## orthorhombic RhSi (Pnma), indium diffusion via vacancies, at a Si lattice site with a paired Si vacancy, cell axes ordered b < a < c, rich limits bounded by the pure elements or by spontaneously forming vacancies, no competing compounds included
RPBE on r²SCAN geometries results
remark: the same calculation in r2SCAN missed its lab check; diffusion in real samples may be far faster
activation energy for diffusion including vacancy formation in the rhodium-rich limit: 2.08 eV
activation energy for diffusion including vacancy formation in the silicon-rich limit: 3.66 eV

## Si2H6 adsorbed on Si-terminated tetragonal MoSi2(112) precovered with 3.6 (Cp) per nm², 1.65 nm² cell
rev-vdW-DF2 results
remark: the search may have missed a lower arrangement of the layer
net Bader charge of the adsorbate: 0.00 e
work function change upon adsorption, ΔΦ: 0.02 eV
upper end of the adsorbate's harmonic vibrational spectrum: 2173 cm-1

## amorphous In-Ga-Zn oxide (In:Ga:Zn = 3:1:2), O atom (bonded to 2 In, 1 Ga and 1 Zn; 3.14 Å from the defect) at interstitial H (charge -1; as a hydroxyl; nearest metals Zn at 2.4 Å, Zn at 2.5 Å, Ga at 2.9 Å, Ga at 3.2 Å and In at 3.3 Å)
DFT (r2SCAN) results
remark: not checked against measurements; a learned potential made the glass; it may ionize in a larger cell; metals trap two of the electrons, and in HSE06 such forms are almost never as stable as charge +1; includes a lasting rearrangement of the glass; without the cell's charged background, about 0.2 eV higher per unit of positive charge; with the core hole its sign may differ
O 1s BE shift (initial state only) vs. mean O BE of the defect-free film: -0.13 eV
initial-state O 1s core-level shift (CLS) from the same atom's binding energy in the pristine structure: -0.23 eV

## cubic RuAl (Pm-3m), beryllium diffusion via vacancies, at a Ru lattice site with a paired Ru vacancy, rich limits bounded by the pure elements or by spontaneously forming vacancies, no competing compounds included
PBEsol on r²SCAN geometries results
remark: the same calculation in r2SCAN missed its lab check; an upper bound; diffusion in real samples may be far faster
activation energy for diffusion including vacancy formation in the ruthenium-rich limit: 3.95 eV
activation energy for diffusion including vacancy formation in the aluminum-rich limit: 2.69 eV